Simulation summary

We ran r2SCAN on HSE06 geometries on the P-C pair (PSi–CO) in alpha-quartz SiO2 in P3221 (charge 0, spin 1/2, about C1 symmetry, nucleus: Si with 3 O at 1.62 to 1.63 Å and 1 C at 1.77 Å, 1.77 Å from the atom with the most spin) (remark: the isotropic part lacks core polarization) and found that its A_iso(²⁹Si) is 50.6 MHz and its axial component b of the ²⁹Si hyperfine tensor (A∥ = a + 2b) is -2.18 MHz.
We ran r2SCAN on HSE06 geometries on the Rh interstitial (Rh_i) in Si (charge 0, spin 1/2, about C2v symmetry, nucleus: Si with 4 Si at 2.35 to 2.36 Å, 4.44 Å from the atom with the most spin, mean of 4 alike) (remark: sensitive to the k-mesh; the isotropic part lacks core polarization) and found that its A_iso(²⁹Si) is -12.8 MHz and its axial component b of the ²⁹Si hyperfine tensor (A∥ = a + 2b) is -1.95 MHz.
When a N atom occupying an O lattice site (NO) in zircon (ZrSiO4) (charge 0, spin 1/2, about Cs symmetry, nucleus: Si with 3 O at 1.62 Å and 1 N at 1.71 Å, 1.71 Å from the atom with the most spin) is calculated with HSE06 (remark: the isotropic part lacks core polarization), the A_iso(²⁹Si) is 33.9 MHz and the axial component b of the ²⁹Si hyperfine tensor (A∥ = a + 2b) is 1.04 MHz.
We ran PBEsol on HSE06 geometries on Zn on Si's site in 4H-SiC in P63mc (4H polytype, charge +1, spin 3/2, on the hexagonal site of Si, about C3v symmetry, nucleus: Si with 4 C at 1.87 to 1.89 Å, 1.87 Å from the atom with the most spin, mean of 3 alike) (remark: the isotropic part lacks core polarization) and found that its A_iso(²⁹Si) is 4.02 MHz and its axial component b of the ²⁹Si hyperfine tensor (A∥ = a + 2b) is -0.49 MHz.
We ran r2SCAN on HSE06 geometries on N on the Si site (NSi) in beta-Si3N4 in P63/m (charge 0, spin 1/2, about C1 symmetry, nucleus: Si with 4 N at 1.71 to 1.77 Å, 2.63 Å from the atom with the most spin) (remark: the isotropic part lacks core polarization) and found that its A_iso(²⁹Si) is -33.0 MHz and its axial component b of the ²⁹Si hyperfine tensor (A∥ = a + 2b) is -2.49 MHz.
When Ti on Si's site in Si2N2O in Cmc21 (charge -2, spin 1, about C1 symmetry, nucleus: Si with 1 O at 1.64 Å and 3 N at 1.64 to 1.75 Å, 3.31 Å from the atom with the most spin) is calculated with r2SCAN on HSE06 geometries (remark: this charge is never the stable one; the ground state is unsure; the isotropic part lacks core polarization), the A_iso(²⁹Si) is -31.7 MHz and the axial component b of the ²⁹Si hyperfine tensor (A∥ = a + 2b) is -0.79 MHz.